First-principles data

| Crystal | Space group | System | Theory | N(EF) [states/(eV atom)] |
|---|---|---|---|---|
| hexagonal Ti | P63/mmc | freestanding 0.45-nm-thick (10-11)-oriented thin film, 4 atomic layers, both faces Ti-terminated and cut 0.37 Å above the next layer | PBEsol on rescaled r2SCAN geometries | 0.513 |